Within vdW-DF, Ag3 Cd1 (P6_3/mmc, #194) (+1.5% biaxial strain in the (0001) plane) is found to have an average DOS within approximately ±0.2 eV of the Fermi level of 0.263 states/eV per atom.
Nb1 Pd2 (Immm, #71) was studied in DFT (r2SCAN), where its average DOS within approximately ±0.2 eV of the Fermi level equals 0.592 states/eV per atom and its average vF equals 5.687 10⁵ m/s.
Cr1 Cu4 Se1 Te3 (Cm, #8) was studied in DFT (PBEsol), where its average DOS within approximately ±0.2 eV of the Fermi level equals 0.429 states/eV per atom, its spin polarization near the Fermi level equals 83.90 % and its largest single-site spin moment (m_max) equals 2.447 μ_B.
Ge2 Sc1 (Cmcm, #63) (-2.4% biaxial strain in the (001) plane, other dimensions held) was studied in hybrid DFT (HSE06), where its average DOS within approximately ±0.2 eV of the Fermi level equals 0.285 states/eV per atom, its ΔE vs. the undeformed cell equals 13.87 meV per atom and its mean biaxial stress (tension positive) equals -5.461 GPa.
Al1 Mn1 Pt2 (Cmmm, #65) (+3% biaxial strain in the (010) plane, other dimensions held) was studied in WC (remark: not the ground state), where its average DOS within approximately ±0.2 eV of the Fermi level equals 0.397 states/eV per atom, its average vF equals 5.261 10⁵ m/s, its spin polarization near the Fermi level equals 1.45 % and its largest single-site spin moment (m_max) equals 3.847 μ_B.
Within DFT (PBEsol), Au1 Cu2 Pd3 Pt2 (C2/m, #12) (+3.6% uniaxial strain along [010]) is found to have an average DOS within approximately ±0.2 eV of the Fermi level of 0.827 states/eV per atom, a ΔE vs. the undeformed cell of 7.001 meV per atom and a longitudinal stress in uniaxial tension (+) or compression (−) of 4.793 GPa.
Within SG4, LaGa2 (P6/mmm) (+2% uniaxial strain along [1-100]) is found to have an average DOS within approximately ±0.2 eV of the Fermi level of 0.552 states/eV per atom, an average vF of 4.596 10⁵ m/s, a ΔE vs. the undeformed cell of 3.990 meV per atom and a longitudinal stress in uniaxial tension (+) or compression (−) of 2.939 GPa.
Within PBEsol+SOC, Co1 Ga1 Sm1 (P4/nmm, #129) is found to have an average DOS within approximately ±0.2 eV of the Fermi level of 3.431 states/eV per atom, a largest single-site spin moment (m_max) of 5.447 μ_B and a maximum absolute local orbital moment of 1.932 μ_B.
Ti5Al2C3 (R-3m) was studied in optB88-vdW, where its average DOS within approximately ±0.2 eV of the Fermi level equals 0.342 states/eV per atom.
Within rSCAN, Al1 Mo1 V2 (P4_2/mmc, #131) is found to have an average DOS within approximately ±0.2 eV of the Fermi level of 1.382 states/eV per atom.
MoCr2C (Cmcm) (+1.5% uniaxial strain along [100], other dimensions held) was studied in TM, where its average DOS within approximately ±0.2 eV of the Fermi level equals 0.745 states/eV per atom.
BaMgAu (P4/nmm) was studied in hybrid DFT (HSE06), where its average DOS within approximately ±0.2 eV of the Fermi level equals 0.569 states/eV per atom.
Within DFT (r2SCAN), Al3 Cu1 Pt1 Rh1 (Pmm2, #25) (on the lattice of NiPtCuAl3) is found to have an average DOS within approximately ±0.2 eV of the Fermi level of 0.474 states/eV per atom.
Within BEEF-vdW, Ge2 Np1 Pt2 (I4/mmm, #139) (remark: not the ground state; doubtful: the run may have ended in a false, metastable or unconverged electronic or spin state) is found to have an average DOS within approximately ±0.2 eV of the Fermi level of 1.816 states/eV per atom, a spin polarization near the Fermi level of 57.83 % and a largest single-site spin moment (m_max) of 3.959 μ_B.
Within DFT-LDA, Fe1 Hf1 O6 Sr2 (Fm-3m, #225) is found to have an average DOS within approximately ±0.2 eV of the Fermi level of 0.353 states/eV per atom, a spin polarization near the Fermi level of -100 % and a largest single-site spin moment (m_max) of 1.629 μ_B.
Within hybrid DFT (HSE06), Ag3 Ni1 O6 (Cmmm, #65) (on the lattice of NiCu3O6) is found to have an average DOS within approximately ±0.2 eV of the Fermi level of 0.487 states/eV per atom.
LaCoSn6 (P4/mmm) was studied in DFT (PBEsol), where its average DOS within approximately ±0.2 eV of the Fermi level equals 0.800 states/eV per atom.
Within DFT (PBEsol), Fe3Pb (P63/mmc) is found to have an average DOS within approximately ±0.2 eV of the Fermi level of 0.583 states/eV per atom, a spin polarization near the Fermi level of 16.50 % and a largest single-site spin moment (m_max) of 2.368 μ_B.
Within DFT (PBEsol), Co1 Mg2 Sn1 (P6_3/mmc, #194) (+1% biaxial strain in the (0001) plane, other dimensions held) is found to have an average DOS within approximately ±0.2 eV of the Fermi level of 0.604 states/eV per atom, a ΔE vs. the undeformed cell of 2.802 meV per atom and a mean biaxial stress (tension positive) of 2.305 GPa.
Within vdW-DF3-opt2, Al2 Ni1 Ru2 (I4mm, #107) (+2.4% uniaxial strain along [001]) is found to have an average DOS within approximately ±0.2 eV of the Fermi level of 1.124 states/eV per atom.
SnSi2C3 (P3m1) was studied in r2SCAN+rVV10, where its average DOS within approximately ±0.2 eV of the Fermi level equals 0.201 states/eV per atom.
Ni1 Rh1 V2 (Cmcm, #63) was studied in vdW-DF-cx, where its average DOS within approximately ±0.2 eV of the Fermi level equals 1.096 states/eV per atom.
AgCu2Al4 (R-3m) was studied in hybrid DFT (HSE06), where its average DOS within approximately ±0.2 eV of the Fermi level equals 0.294 states/eV per atom.
Within hybrid DFT (HSE06), AgPbSeBr (P4/nmm) is found to have an average DOS within approximately ±0.2 eV of the Fermi level of 0.138 states/eV per atom.
Within DFT-LDA, Hf2 N5 Ru3 (I4/mmm, #139) is found to have an average DOS within approximately ±0.2 eV of the Fermi level of 0.673 states/eV per atom and a spin polarization near the Fermi level of 2.56 %.
Ge2 Ni2 Pt1 Ru1 (P4mm, #99) was studied in DFT (PBEsol), where its average DOS within approximately ±0.2 eV of the Fermi level equals 0.894 states/eV per atom, its spin polarization near the Fermi level equals -4.27 % and its largest single-site spin moment (m_max) equals 0.185 μ_B.
ZrTi2VC4 (C2/m) (-2.4% biaxial strain in the (001) plane) was studied in DFT (r2SCAN) (remark: doubtful: the average over energy may be far from the value at the Fermi level itself, and can even change the other way), where its average DOS within approximately ±0.2 eV of the Fermi level equals 0.262 states/eV per atom.
Pd1 Pt1 Ta6 (Pm-3, #200) (-0.8% uniaxial strain along [111]) was studied in DFT (PBEsol), where its average DOS within approximately ±0.2 eV of the Fermi level equals 1.043 states/eV per atom, its ΔE vs. the undeformed cell equals 0.714 meV per atom and its longitudinal stress in uniaxial tension (+) or compression (−) equals -1.657 GPa.
Ag1 Al1 Hf1 Ni1 (F-43m, #216) (on the lattice of TiNiAgAl) was studied in DFT-LDA, where its average DOS within approximately ±0.2 eV of the Fermi level equals 0.348 states/eV per atom, its average vF equals 3.114 10⁵ m/s and its largest single-site spin moment (m_max) equals 0.000 μ_B.
Fe2 Mn3 Nb1 (P4/mmm, #123) was studied in DFT (r2SCAN), where its average DOS within approximately ±0.2 eV of the Fermi level equals 1.052 states/eV per atom, its spin polarization near the Fermi level equals -64.26 %, its elastic constant C11 equals 100.3 GPa, its elastic constant C12 equals 114.8 GPa, its elastic constant C13 equals 99.93 GPa and its elastic constant C33 equals 175.9 GPa.
B2 Co2 Y1 (Fddd, #70) was studied in HISS+SOC, where its average DOS within approximately ±0.2 eV of the Fermi level equals 0.278 states/eV per atom.
Within DFT (r2SCAN), Ag2 Ga2 Mg1 Sr1 (P-3m1, #164) is found to have an average DOS within approximately ±0.2 eV of the Fermi level of 0.376 states/eV per atom.